{"formula": "CdZn4Se2Te3", "sg": "R3m, #160", "case": "(11-20) surface plane, 8.4 Å thick", "xc": "DFT-r2SCAN", "calculated smallest direct gap [eV]": 2.121}
{"formula": "RbSr2BiO5", "sg": "Immm, #71", "case": "(100) surface plane, 6.3 Å thick", "xc": "HISS+SOC", "calculated smallest direct gap [eV]": 3.310}
{"formula": "Bi5Sb7", "sg": "Cm, #8", "case": "(010) surface plane, 19.9 Å thick", "xc": "PBEsol+D3(BJ)", "calculated smallest direct gap [eV]": 0.342}
{"formula": "CoSI", "sg": "C2/m", "case": "sheet, 2 layers", "xc": "DFT-HSE06", "calculated smallest direct gap [eV]": 1.757}
{"formula": "RbTlO", "sg": "C2/m, #12", "case": "(010) surface plane, 11.0 Å thick", "xc": "DFT-HSE06", "calculated smallest direct gap [eV]": 1.943}
{"formula": "BeCu2Br4", "sg": "I-42m, #121", "case": "(100) surface plane, 8.4 Å thick", "xc": "DFT-PBEsol", "calculated smallest direct gap [eV]": 2.421}
{"formula": "Fr5HF4", "sg": "I4/m, #87", "case": "(001) surface plane, 6.1 Å thick", "xc": "HISS", "calculated smallest direct gap [eV]": 3.594}
{"formula": "InGeTe3", "sg": "R-3", "case": "sheet, 1 layer", "xc": "DFT (LDA)", "calculated smallest direct gap [eV]": 0.859}
{"formula": "KSrRhH6", "sg": "F-43m", "case": "(110) surface, 5.4 Å film", "xc": "HISS", "calculated smallest direct gap [eV]": 5.133}
{"formula": "SrTaF7", "sg": "P21/m, #11", "case": "(010) surface plane, 7.2 Å thick", "xc": "DFT-HSE06", "calculated smallest direct gap [eV]": 8.091}
{"formula": "SrSn2Te3", "sg": "Pmc21, #26", "case": "(110) surface plane, 8.0 Å thick", "xc": "DFT-PBEsol", "calculated smallest direct gap [eV]": 0.946}
{"formula": "Ge5Si", "sg": "P21/m", "case": "(100) surface, 13.8 Å film, hydrogen-capped", "xc": "DFT-PBEsol", "calculated smallest direct gap [eV]": 0.949}